Computed values

Li2CdSnTe4 (I-4) | the study of doping limits (r²SCAN, against HSE06's band edges) | EC − EF at the n-type doping limit: 0.48 eV | p-type doping limit relative to the valence band maximum: 0.54 eV | lower of the n-type and p-type doping limits: 0.48 eV
Mg3HgTe4 (P-43m) | the study of doping limits (r²SCAN+rVV10, against HSE06's band edges) | EC − EF at the n-type doping limit: 0.03 eV | p-type doping limit relative to the valence band maximum: 0.36 eV | larger of the n-type and p-type doping limits: 0.36 eV
HgCd4Se5 (P3m1) | the study of doping limits (r²SCAN+rVV10, against HSE06's band edges) | EC − EF at the n-type doping limit: -0.50 eV | p-type doping limit relative to the valence band maximum: -0.11 eV
TbH2Br (R-3m) | the study of doping limits (r²SCAN+rVV10, against HSE06's band edges) | EC − EF at the n-type doping limit: 0.12 eV
Na2Zn2S3 (P21/c) | the study of doping limits (r²SCAN+rVV10, against HSE06's band edges) | EC − EF at the n-type doping limit: 1.11 eV
K2Ag2SnSe4 (P2/c) | the study of doping limits (r²SCAN+rVV10, against HSE06's band edges) | EC − EF at the n-type doping limit: 0.304 eV | p-type doping limit relative to the valence band maximum: 0.39 eV
Mg2ZnTeS2 (Cmc21) | the study of doping limits (r²SCAN, against HSE06's band edges) | EC − EF at the n-type doping limit: 0.31 eV
CaLa2Te4 (I-42d) | the study of doping limits (r²SCAN+rVV10, against HSE06's band edges) | EC − EF at the n-type doping limit: -0.18 eV | p-type doping limit relative to the valence band maximum: 1.06 eV | lower of the n-type and p-type doping limits: -0.18 eV